Simulation summary

an O vacancy near the interface of amorphous ZrO2 on amorphous SiO2, 3.0 Å into the amorphous ZrO2 from interface 2, at a site bonded to 4 Zr by HISS (remark: one site in one model; a metastable level in HSE06; the glass itself may hold the carrier; the same calculation in HSE06 missed its lab check) → thermodynamic transition level ε(+1/0) relative to the valence band maximum of amorphous ZrO$_{2}$ 5.07 eV
interstitial O near the interface of amorphous ZrO2 on amorphous Al2O3, 3.2 Å into the amorphous ZrO2 from interface 2, bonded to 2 O at charge +2, bonded to 3 Zr at charge -2 by HSE06 hybrid DFT (remark: one site in one model; its depth differs with its charge; this method missed its lab check) → thermodynamic transition level ε(+2/+1) relative to the valence band maximum of amorphous ZrO$_{2}$ 1.13 eV, E$_{C}$ − E$_{t}$ (+2/+1, a-ZrO$_{2}$) 3.93 eV, thermodynamic transition level ε(+2/+1) relative to the valence band maximum of amorphous Al$_{2}$O$_{3}$ 0.75 eV, E$_{C}$ − E$_{t}$ (+2/+1, a-Al$_{2}$O$_{3}$) 4.69 eV